We ran ωB97M-V//PBE0-D3(BJ) on the gas-phase reaction CH3CH2OH → CH3CHOH + H (remark: not checked against measurements) and found that its heat of reaction, ΔH, at 298 K is 392.1 kJ/mol.

When the gas-phase reaction NbBr3 → NbBr2 + Br is calculated with ωB97M-V//PBE0-D3(BJ) (remark: not checked against measurements), the heat of reaction, ΔH, at 298 K is 345.9 kJ/mol.